{"compound": "the transition state of the gas-phase abstraction Ru(C2H5)Cp(CO)2 + H → Ru(CH3CH)Cp(CO)2 + H2", "system": "doublet path", "method": "ωB97X-D3(BJ)", "breaking carbon–hydrogen bond distance [Å]": 1.32, "Mayer bond index of the breaking C···H bond": 0.51, "length of the forming H–H bond [Å]": 0.98, "MBO(H–H) for the bond being formed": 0.43}
{"compound": "a-SiOₓ (x = 1.75, Si40O70 model)", "system": "reaction Si-O + HF → Si-F + H-O of one molecule with one Si-O bond, single 1.63 Å bond picked for low TS energy, attacked Si 4-fold coordinated by O, leaving O 2-fold coordinated by Si, bond angle at that O 119°", "method": "PBE0-D3(BJ) on r²SCAN+rVV10 geometries", "remark": "the same calculation in r2SCAN+rVV10 missed its lab check on reaction energies; the glass is a bond-switching model; the attacked bond doesn't fully break", "reaction energy relative to the gas-phase molecule and the pristine glass (negative = exothermic) [eV]": 0.10}
{"compound": "gaseous ZrH2Cl2⁻", "system": "doublet, anion of: dichlorodihydridozirconium", "method": "ωB97X-D3(BJ)", "Hirshfeld charge of the zirconium atom [e]": 0.20, "Hirshfeld (stockholder) charge of each H atom [e]": -0.25, "Hirshfeld (stockholder) charge of each Cl atom [e]": -0.35, "unpaired spin population on zirconium from Hirshfeld analysis": 0.90, "Hirshfeld atomic spin population of each H": 0.02, "Hirshfeld atomic spin population of each Cl": 0.03}
{"compound": "Cl loss from RhClBr⁺ to give RhBr⁺ in the gas phase", "method": "ωB97M-V//ωB97X-D3(BJ)", "remark": "not checked against measurements; a ground state's spin is unsure", "fragmentation energy at 0 K [eV]": 1.80}
{"compound": "beta-Si3N4", "space_group": "P63/m", "system": "P on Si's site next to interstitial H, charge 0, Cs symmetry, local vibrational mode: the highest of 3, mainly a stretch of N-H", "method": "RPBE at r²SCAN's lattice", "harm. freq. [1/cm]": 3576}
{"compound": "bilayer of α-In2Se3 (fourfold side down) on α-In2Se3 (fourfold side up) in AcBbA AbBcA stacking", "system": "with +1% biaxial strain applied, stacking notation starts at the bottom, capitals mark anions", "method": "optB86b-vdW", "remark": "not checked against measurements; a layer's own planes slip at some shifts, so it may keep its form only by symmetry; sensitive to the choice of valence shells", "E_rel w.r.t. AcBbA BcCaB stacking [meV per unit cell]": 102.77, "interlayer spacing d (between the facing atomic planes) [Å]": 3.806}
{"compound": "RuAl", "space_group": "Pm-3m", "system": "relaxed (110)[001] shear, constant hydrostatic P = 4 GPa, stress and strain measured from the pressurized state", "method": "r²SCAN", "remark": "run without spin, though a magnetic state lies lower at the highest stress", "relative volume change at 1.4% shear strain [%]": 0.0, "relative volume change at 3.5% shear strain [%]": 0.1, "relative volume change at 7% shear strain [%]": 0.3, "relative volume change at 10.5% shear strain [%]": 0.7, "relative volume change at 14% shear strain [%]": 1.2, "relative volume change at 17.5% shear strain [%]": 1.8}
{"compound": "the gas-phase reaction [SrH2]2 → 2 SrH2", "method": "CCSD(T)//PBE0-D3(BJ)", "remark": "not checked against measurements", "dissociation enthalpy (T = 298 K) [kJ/mol]": 249.4}
{"compound": "pair of bare Cu(111) and, as its reference, amorphous SiO2 with 4.1 OH/nm²", "system": "initial uptake of tetrakis(tert-butoxo)hafnium after the inhibitor bis(dimethylamino)dimethylsilane (100 Pa; a full layer wherever it stays), p_precursor = 10 Pa", "method": "transition-state theory on rev-vdW-DF2//r²SCAN+rVV10 (no better than guessing on published processes)", "remark": "this method missed its lab check on sticking probabilities; first steps on ideal surfaces, not a film's selectivity; one patch of a glass that a learned potential made; the limits are for a further step that takes 1 s or no time; the slab has a lower form; this approach missed its lab check on selectivity; uptake on SiO2 may be too high", "lower bound on the uptake rate on Cu(111) relative to that on SiO2 at 250 °C, as log10": 12.4, "upper limit of log10 of the uptake rate on Cu(111) over that on SiO2 at 250 °C": 15.4}
{"compound": "SiMe2(OMe)2 adsorbed on α-cristobalite SiO2(101) with 4.9 single silanols per nm²", "system": "adsorbed without dissociation, 0.61/nm²", "method": "r²SCAN+rVV10", "sum of the net atomic Bader charges over the adsorbate [e]": 0.06, "adsorption-induced vacuum level shift [eV]": -0.59}
{"compound": "amorphous InGaZnO4 cooled from the melt at 270 K/ps", "system": "O atom (bonded to 1 In and 3 Zn; 2.73 Å from the defect) at an O vacancy holding one H (charge +1; as H on metal; the missing O was bonded to 1 In and 3 Zn; nearest metals Zn at 1.9 Å, Zn at 1.9 Å, Zn at 2.3 Å, In at 2.4 Å and Ga at 3.6 Å)", "method": "LAK on r²SCAN geometries", "remark": "such values missed their lab check; a learned potential made the glass", "nuclear quadrupole coupling constant C_Q of ¹⁷O [MHz]": 3.19}
{"compound": "wurtzite GaN with B on 16.7% of the cation sites", "system": "(0001) film at -3% biaxial strain, one quasi-random Ga40B8N48 cell, uniform polarization reversal through the layered hexagonal structure", "method": "DFT-LDA", "remark": "not checked against measurements", "polarization reversal barrier [meV per formula unit]": 491.8, "total energy change on polarization reversal with the dopant configuration frozen [meV per formula unit]": 4.6}
{"compound": "gas-phase ligand exchange Ni(CH2CHCH2)Cp + SiH2Cl2 → NiCpCl + SiH2ClCH2CHCH2", "method": "transition-state theory with Eckart tunneling on ωB97M-V//ωB97X-D3(BJ)", "remark": "not checked against measurements; needs a change of spin, so may be far slower", "decadic logarithm of the infinite-pressure rate coefficient in cm³ s⁻¹ molecule⁻¹ for the triplet route at 100 °C": -26.1, "decadic logarithm of the infinite-pressure rate coefficient in cm³ s⁻¹ molecule⁻¹ for the triplet route at 200 °C": -23.6, "decadic logarithm of the infinite-pressure rate coefficient in cm³ s⁻¹ molecule⁻¹ for the triplet route at 300 °C": -22.0, "decadic logarithm of the infinite-pressure rate coefficient in cm³ s⁻¹ molecule⁻¹ for the triplet route at 400 °C": -20.8}
{"compound": "amorphous In-Ga-Zn oxide (In:Ga:Zn = 3:1:2)", "system": "O atom (bonded to 2 In and 1 Zn at 1.90 to 2.06 Å), defect-free, quenched sample 1", "method": "r²SCAN", "remark": "such values missed their lab check; a learned potential made the glass", "nuclear quadrupole coupling constant C_Q of ¹⁷O [MHz]": 5.36, "electric field gradient asymmetry parameter": 0.11}
{"compound": "near-interfacial V_O in an amorphous Al2O3/SiO2 bilayer, both layers amorphous", "system": "a-Al2O3, 4.4 Å from interface 1, 3-Al-bonded site, EF at a-Al2O3 VBM, chemical potential from the O2 molecule", "method": "r²SCAN", "remark": "one site in one model; not checked against measurements", "ΔEf, charge state 0 [eV]": 6.20, "ΔEf, charge state -1 [eV]": 10.74, "ΔEf, charge state -2 [eV]": 15.19}
{"compound": "CH3(a) → CH2(a) + H(a) on the Co(0001) facet", "method": "r²SCAN+rVV10//rev-vdW-DF2", "remark": "not checked against measurements", "ΔEr (each adsorbed species calculated separately) [eV]": 0.29}
{"compound": "the gas-phase reaction IrF5 + SiH4 → IrHF4 + SiH3F", "method": "ωB97M(2)//PBE0-D3(BJ)", "remark": "not checked against measurements; the reactants first form a complex; oxidative addition wasn't searched", "one-step enthalpic barrier at 298 K, measured from the isolated reactants [kJ/mol]": -103.0}
{"compound": "amorphous In-Ga oxide (In:Ga = 1:5)", "system": "Ga atom (with a share of the trapped electrons; neighbours O at 1.91, 1.92 and 1.96 Å; nearest metal Ga at 2.57 Å; 1.44 Å from the defect) at an O vacancy (charge 0; the missing O was bonded to 3 Ga; nearest metals Ga at 1.4 Å, Ga at 1.5 Å, Ga at 2.3 Å, Ga at 2.7 Å and Ga at 3.4 Å)", "method": "r²SCAN", "remark": "not checked against measurements; a learned potential made the glass; includes a lasting rearrangement of the glass; with the core hole its sign may differ", "initial-state contribution to the Ga 1s binding energy shift from the average over Ga atoms in the defect-free film [eV]": 0.46, "initial-state Ga 1s core-level binding energy shift relative to the same atom in the defect-free structure [eV]": 0.52}
{"compound": "fluorinated monoclinic HfO2(001), with 7.6 bridging F per nm²", "system": "etch step *HfF2 + HF(g) → *HfF2-F + H (on 1 O) (HF splitting its H-F bond), 1.06 nm² cell", "method": "ωB97M-V//r²SCAN+rVV10", "remark": "not checked against measurements; the surface is metastable, as it has a lower form", "reaction energy with the separated reactants as the zero of energy [eV]": -1.66}
{"compound": "the reaction WBr4* → WBr3* + Br* on W(110)", "method": "rev-vdW-DF2", "remark": "the barrier may be too low, as DFT didn't follow the whole path; a reactant or product has no intact minimum", "transition-state W–Br bond length for the bond being broken [Å]": 3.33, "abs(ν_imag) at the TS, rigid slab [1/cm]": 73, "net Bader charge of the adsorbate at the transition state [e]": -1.41, "zero-point vibrational energy correction to the forward reaction barrier [eV]": -0.01}
{"compound": "the reaction CH2C(O)CHC(CH2)O* → CH2C(O)CHC(CH)O* + H* on Rh(111) precovered with 6.0 CO per nm²", "system": "1.01 nm² cell", "method": "RPBE//rev-vdW-DF2", "activation barrier relative to the adsorbed reactant [eV]": 1.21, "activation energy of the reverse reaction from the separately adsorbed products [eV]": 0.97, "change in transition-state energy from the clean surface, with both energies relative to the gas [eV]": 1.24}
{"compound": "In-Ga-Zn oxide (amorphous, 2:1:2 metal atomic ratio)", "system": "In atom (neighbours O at 2.06, 2.09, 2.12, 2.17 and 2.29 Å; nearest metal In at 3.00 Å; 2.29 Å from the defect) at an O vacancy (charge +1; the missing O was bonded to 2 In and 2 Zn; nearest metals In at 2.3 Å, In at 2.3 Å, Zn at 2.7 Å, Zn at 3.1 Å and In at 3.7 Å)", "method": "HSE06 on r²SCAN geometries", "remark": "a learned potential made the glass; it may ionize in a larger cell; this form is never the stable one in HSE06", "local s spin magnetization inside the PAW sphere [electrons]": 0.010, "atomic p spin population (PAW sphere) [electrons]": 0.002, "spin-up minus spin-down d occupation in the atom's PAW sphere [electrons]": 0.002}
{"compound": "additional O atom in a-Ta36Si14N50", "system": "in one cell, at the highest saddle of the easiest endless path, with nearby atoms Si 1.80, Si 1.86, Ta 2.11, Ta 2.17 Å away, without zero-point energy", "method": "r²SCAN", "remark": "not checked against measurements; for H in metallic glasses such barriers are mostly above the measured ones; a learned potential made the glass", "activation energy of permeability (per atom, from triplet-state O2 gas) [eV]": -1.39, "Ea,diff [eV]": 3.17}
{"compound": "aqueous-phase H2O2 oxidation of the Si-Si bond in a SiH2(OH)-Si(SiH3)(GeH3)2 cluster representing SiGe", "system": "extra explicit H2O: 3, etchant: 1 mol/L, reaction type: multistep oxidation", "method": "r²SCAN-D4/SMD//B3LYP-D4", "remark": "this method missed its lab check", "G_rel of the reactant complex (RC) at 25 °C, with the infinitely separated reactants set to zero [kJ/mol]": 19.8, "G_rel of the 1st intermediate (adduct, T = 25 °C, referenced to separated reactants) [kJ/mol]": 61.6, "Gibbs free energy change from the separated reactants to the second intermediate, an adduct, at 25 °C [kJ/mol]": 39.2, "Gibbs energy of the third transition state relative to the separated reactants (Si-O forms, Si-Si breaks, O-O breaks and H transfer, 25 °C) [kJ/mol]": 45.4, "ΔG(separated reactants → product complex) at 25 °C [kJ/mol]": -472.2}
{"compound": "gas-phase dissociative electron attachment e⁻ + BEtCl → BCl + C2H5⁻", "method": "B2GP-PLYP-D3(BJ)//ωB97X-D3(BJ)", "remark": "not checked against measurements", "thermodynamic threshold energy at 0 K [eV]": 3.02}
{"compound": "free-standing α-Al2O3 in the corundum structure (R-3c, (01-12) slab, thickness = 7 cation layers)", "system": "bare slab, Miller indices for a 4.8 × 4.8 × 13.0 Å cell", "method": "r²SCAN+rVV10", "remark": "not checked against measurements; the k-mesh can miss a band edge", "ionisation energy on the higher-vacuum-level side [eV]": 7.65, "ionization energy of the surface with the lower vacuum level [eV]": 5.77, "electron affinity Eea of the termination with the higher vacuum energy [eV]": 3.61, "electron affinity of the surface with the lower vacuum level [eV]": 1.72, "calculated band gap Eg (counting any surface states) [eV]": 4.05}
{"compound": "TiN", "space_group": "Fm-3m", "system": "biaxial tension, εxx = εyy, σzz = 0, z ⊥ (111)", "method": "r²SCAN", "volumetric strain under a biaxial strain of 0.8% [%]": 1.1, "volumetric strain under a biaxial strain of 2% [%]": 2.7, "volumetric strain under a biaxial strain of 4% [%]": 5.5, "volumetric strain under a biaxial strain of 6% [%]": 8.2, "volumetric strain under a biaxial strain of 8% [%]": 11.1}
{"compound": "B out-diffusion at the Al/Ni-terminated NiAl(110) surface", "system": "boron at 1.4 atoms/nm², resurfacing from the most favorable site at most 2.15 Å deep to the most favorable surface site", "method": "RPBE + harmonic transition-state theory on rescaled rev-vdW-DF2 geometries and vibrations", "remark": "not checked against measurements", "log10 of the rate coefficient in 1/s at 200 °C": 12.2, "log10 of the rate coefficient in 1/s at 300 °C": 12.4, "log10 of the rate coefficient in 1/s at 400 °C": 12.5}
{"compound": "the aqueous cleavage of the Si-N bond of SiF3-N(SiH3)2 (a cluster model of silicon nitride) by water (helped by NH4⁺)", "system": "3 further explicit waters, etchant at 1 mol/L, associative path", "method": "r²SCAN-D4/SMD//B3LYP-D4", "remark": "this method missed its lab check; the change with temperature is unreliable; ωB97M-V's Si-N barriers are far below those from measured etch rates", "log10 of the reaction rate per bond in 1/s from the Eyring equation at 80 °C with 1 M etchant": 5.5}
{"compound": "regular Ga-O bond near the a-HfO2/a-InGa3Zn2O8 interface", "system": "2.2 Å into the amorphous InGa3Zn2O8 from interface 1, total charge 0, reaction: Ga-O + NH3 → Ga-NH2 + H-O", "method": "r²SCAN+rVV10", "remark": "one path at one site in one model; more than one step, with one saddle converged; the products have a lower arrangement; not checked against measurements", "Ea,rev [eV]": 0.02}
{"compound": "In-Ga-Zn oxide (amorphous, 1:3:2 metal atomic ratio)", "system": "In atom (neighbours O at 2.04, 2.09, 2.10, 2.19 and 2.28 Å; nearest metal Ga at 3.10 Å; 5.02 Å from the defect) at an O vacancy holding one H (charge 0; as H on metal; the missing O was bonded to 3 Ga; nearest metals Ga at 1.8 Å, Ga at 1.8 Å, Ga at 2.0 Å, Ga at 3.5 Å and Zn at 3.5 Å)", "method": "r²SCAN", "remark": "not checked against measurements; a learned potential made the glass; it may ionize in a larger cell; this method's Ga and In couplings were 30 to 70% too small in two measured radicals; the isotropic part lacks core polarization; this form is never the stable one in HSE06", "¹¹⁵In isotropic hyperfine coupling constant [MHz]": 221, "smallest-magnitude principal value of the ¹¹⁵In hyperfine tensor [MHz]": 217, "principal hyperfine parameter Aii of ¹¹⁵In (second largest in magnitude) [MHz]": 218, "largest-magnitude eigenvalue of the In-115 hyperfine matrix [MHz]": 228}
{"compound": "clean C54-TiSi2(001)", "system": "surface Si atom (bonded to 2 Si and 4 Ti, and to As of the adsorbate; 0.1 Å above the adsorbate-free surface's top heavy atom) beside reacted AsH3 (split into AsH2 (on Si and Ti) and H (on Si and Ti)), coverage 0.64 × 10¹⁴ cm⁻²", "method": "PBEsol ΔSCF on r²SCAN+rVV10 geometries", "remark": "its lab check passed, but had no case like this; the thin slab distorts; the surface is metastable, as it has a lower form; other products may be lower", "BE(Si 2p3/2) relative to the Fermi edge with single-line experimental calibration [eV]": 99.60, "Si 2p3/2 chemical shift referenced to the substrate's own Si 2p3/2 line [eV]": 0.44}